Simulation summary

## Al2 Cu1 Pd6(001) slab (Fmmm, orthorhombic), film thickness 12.1 Å
HSE03 results
theoretical band gap: 0.0 eV

## Ag1 Ca1 Pt4 (F-43m, cubic), neutral H interstitial, supercell of 24 atoms
r²SCAN results
largest shift of a host atom: 0.218 Å

## TaSnS4 (P21/m)
rVV10 results
volume: 22 Å³ per atom

## TiPd2In (Fm-3m), (110) surface, 11.2 Å film
HISS+SOC results
density of states within about 0.2 eV of the Fermi level: 0.449 states/eV per atom

## Pb2 Se1 Te1(11-20) slab (R3m, rhombohedral), film thickness 8.7 Å
PET-OMAD-S (machine-learned potential) results
surface energy: 0.3 J/m²

## Al3 Ga1 In2 N7 Y1 (Cm, monoclinic)
PET-MAD-S 1.6 (machine-learned potential) results
shear modulus (Hill average): 74.40 GPa
Young's modulus (Hill average): 193.9 GPa
highest zone-centre vibration of the computed cell: 762.7 cm⁻¹
energy of mixing from In3GaAl3N7 and Y3GaAl3N7 in the Cm structure: 1.897 meV/atom
Poisson's ratio (Hill average): 0.303
longitudinal speed of sound in a polycrystal: 7.100 km/s

## Cu4 S4 Zr1 (I-42m, tetragonal)
GGA-PBEsol results
theoretical smallest direct gap: 1.633 eV

## Al1 Au1 Mo1 Ti1 (Pmmm, orthorhombic), Nb dopant on a Ti site, substituted fraction x = 1/8
HSE results
density of states within about 0.4 eV of the Fermi level: 0.405 states/eV per atom